- K-In compound KIn<sub>4</sub> (I4/mmm), r2SCAN lattice parameters and atomic positions: HSE06 hybrid DFT ballistic conductance per unit area across the (001) plane 0.163 ×10¹⁵ S/m², ballistic conductance per unit area across the (100) plane 0.393 ×10¹⁵ S/m², ballistic conductance per unit area across the (110) plane 0.376 ×10¹⁵ S/m², ballistic conductance per unit area across the (101) plane 0.372 ×10¹⁵ S/m², ballistic conductance per unit area across the (111) plane 0.365 ×10¹⁵ S/m²
- Cu-Hf-In compound Cu<sub>2</sub>HfIn (Fm-3m): LAK (remark: not checked against measurements) ballistic conductance per unit area across the (001) plane 0.552 ×10¹⁵ S/m², ballistic conductance per unit area across the (110) plane 0.588 ×10¹⁵ S/m², ballistic conductance per unit area across the (111) plane 0.629 ×10¹⁵ S/m², ⟨G/A⟩ in the ballistic limit, averaged over all plane normals 0.593 ×10¹⁵ S/m²
- rock-salt YSb (Fm-3m), r2SCAN structure: r2SCAN meta-GGA (remark: without dispersion, so weakly bound layers or chains may lie too far apart) ballistic conductance per unit area across the (001) plane 0.0941 ×10¹⁵ S/m², ballistic conductance per unit area across the (110) plane 0.0961 ×10¹⁵ S/m², ballistic conductance per unit area across the (111) plane 0.0981 ×10¹⁵ S/m²
- tantalum iridium telluride (Pmn2<sub>1</sub>), r²SCAN geometry, a < b < c setting: DFT (PBEsol) (remark: without dispersion, so weakly bound layers or chains may lie too far apart; its Fermi surface is small, so slight doping could change this greatly) ballistic conductance per unit area across the (001) plane 0.0279 ×10¹⁵ S/m², ballistic conductance per unit area across the (100) plane 0.0782 ×10¹⁵ S/m², ballistic conductance per unit area across the (010) plane 0.0220 ×10¹⁵ S/m², ballistic conductance per unit area across the (110) plane 0.0751 ×10¹⁵ S/m², ballistic conductance per unit area across the (101) plane 0.0762 ×10¹⁵ S/m², ballistic conductance per unit area across the (011) plane 0.0261 ×10¹⁵ S/m²
- Lu<sub>3</sub>Ru<sub>2</sub>Ge<sub>3</sub> (lutetium ruthenium germanide) (Cmcm), r²SCAN geometry, a < b < c setting: HSE06 hybrid DFT ballistic conductance per unit area across the (111) plane 0.285 ×10¹⁵ S/m²
- θ-CuGa<sub>2</sub> (P4/mmm), r2SCAN lattice parameters and atomic positions: r2SCAN with spin–orbit coupling ballistic conductance per unit area across the (001) plane 0.610 ×10¹⁵ S/m², ballistic conductance per unit area across the (100) plane 0.780 ×10¹⁵ S/m², ballistic conductance per unit area across the (110) plane 0.811 ×10¹⁵ S/m², ballistic conductance per unit area across the (101) plane 0.753 ×10¹⁵ S/m², ballistic conductance per unit area across the (111) plane 0.803 ×10¹⁵ S/m²
- Zr-Ir compound ZrIr (Cmcm): DFT (PBEsol) (remark: not checked against measurements) ballistic conductance per unit area across the (001) plane 0.374 ×10¹⁵ S/m², ballistic conductance per unit area across the (100) plane 0.625 ×10¹⁵ S/m², ballistic conductance per unit area across the (010) plane 0.236 ×10¹⁵ S/m², ballistic conductance per unit area across the (110) plane 0.618 ×10¹⁵ S/m², ballistic conductance per unit area across the (101) plane 0.567 ×10¹⁵ S/m², ballistic conductance per unit area across the (011) plane 0.368 ×10¹⁵ S/m²
- Nb<sub>2</sub>B<sub>3</sub> (niobium boride) (Cmcm), r2SCAN-relaxed structure, c < a < b: HSE06 hybrid DFT ballistic conductance per unit area across the (111) plane 0.724 ×10¹⁵ S/m²